| Crystal | Space group | Case | Theory | Surface energy per unit area [J/m^2] |
|---|---|---|---|---|
| Ti-W compound Ti3W4 | R-3m | (0001) slab, slab thickness = 19.0 Å | r²SCAN | 3.3 |
| GaIn3NAs3(010) surface | Cm | slab thickness = 4.0 Å | GGA-PBEsol | 0.4 |